Calculated properties

At the r2SCAN level, double perovskite barium indium tantalate shows a high-frequency edge of the phonon DOS of 817 cm-1, an average phonon frequency ⟨ω⟩ of 289 cm-1, a T_D derived from the average phonon frequency of 555 K, a max. phononic bandgap width of 96 cm-1, a phonon zero-point energy E_ZP of 53.8 meV/atom and a constant-volume specific heat capacity at 298 K of 0.309 J/g·K.
At the r2SCAN+rVV10 level, SrGe2P2 (R-3m, #166) (remark: may be too low, without LO-TO splitting) shows a high-frequency edge of the phonon DOS of 319 cm-1.
According to r2SCAN+rVV10, GaBaSb (P3m1, #156) has a high-frequency edge of the phonon DOS of 174 cm-1, a maximum ω_LO(Γ) of 174 cm-1, an average phonon frequency ⟨ω⟩ of 106 cm-1, a T_D derived from the average phonon frequency of 203 K, a max. phononic bandgap width of 23 cm-1 and a phonon zero-point energy E_ZP of 19.7 meV/atom.
According to r2SCAN, cesium carbonate (P21/c, #14) has a high-frequency edge of the phonon DOS of 1464 cm-1, a maximum ω_LO(Γ) of 1464 cm-1, an average phonon frequency ⟨ω⟩ of 401 cm-1, a T_D derived from the average phonon frequency of 769 K, a max. phononic bandgap width of 469 cm-1 and a phonon zero-point energy E_ZP of 74.6 meV/atom.
According to r2SCAN, yttrium fluoride (Pm-3m, #221) has a high-frequency edge of the phonon DOS of 590 cm-1, a maximum ω_LO(Γ) of 568 cm-1, an average phonon frequency ⟨ω⟩ of 228 cm-1, a T_D derived from the average phonon frequency of 438 K, a max. phononic bandgap width of 114 cm-1 and a phonon zero-point energy E_ZP of 42.4 meV/atom.
According to r2SCAN+rVV10, ZnGaSnSb3 (Imm2) (remark: may be too low, without LO-TO splitting) has a high-frequency edge of the phonon DOS of 216 cm-1.
At the r2SCAN level, Al4Sc2Ba6O15 (P2/c, #13) shows a high-frequency edge of the phonon DOS of 908 cm-1, a maximum ω_LO(Γ) of 907 cm-1, an average phonon frequency ⟨ω⟩ of 335 cm-1, a T_D derived from the average phonon frequency of 642 K, a max. phononic bandgap width of 81 cm-1 and a phonon zero-point energy E_ZP of 62.3 meV/atom.
According to r2SCAN, Al2SrAs2O7 (R32, #155) has a high-frequency edge of the phonon DOS of 1087 cm-1, a maximum ω_LO(Γ) of 1087 cm-1, an average phonon frequency ⟨ω⟩ of 399 cm-1, a T_D derived from the average phonon frequency of 766 K, a max. phononic bandgap width of 212 cm-1 and a phonon zero-point energy E_ZP of 74.3 meV/atom.
According to r2SCAN, wurtz-kesterite SnZnLi2S4 has a high-frequency edge of the phonon DOS of 421 cm-1, a maximum ω_LO(Γ) of 421 cm-1, an average phonon frequency ⟨ω⟩ of 239 cm-1, a T_D derived from the average phonon frequency of 458 K, a max. phononic bandgap width of 43 cm-1 and a phonon zero-point energy E_ZP of 44.4 meV/atom.
At the r2SCAN+U level, CuFeAsO6 (C2/c) shows a high-frequency edge of the phonon DOS of 718 cm-1, a maximum ω_LO(Γ) of 715 cm-1, an average phonon frequency ⟨ω⟩ of 413 cm-1, a T_D derived from the average phonon frequency of 792 K, a max. phononic bandgap width of 0 cm-1 and a phonon zero-point energy E_ZP of 76.8 meV/atom.
At the r2SCAN+rVV10 level, In4Se3S (P63mc, #186) shows a high-frequency edge of the phonon DOS of 294 cm-1, an average phonon frequency ⟨ω⟩ of 142 cm-1, a T_D derived from the average phonon frequency of 273 K, a max. phononic bandgap width of 34 cm-1, a phonon zero-point energy E_ZP of 26.5 meV/atom and a constant-volume specific heat capacity at 298 K of 0.261 J/g·K.
At the r2SCAN level, carlfriesite (CaTe3O8) shows a high-frequency edge of the phonon DOS of 762 cm-1, a maximum ω_LO(Γ) of 762 cm-1, an average phonon frequency ⟨ω⟩ of 360 cm-1, a T_D derived from the average phonon frequency of 690 K, a max. phononic bandgap width of 0 cm-1 and a phonon zero-point energy E_ZP of 66.9 meV/atom.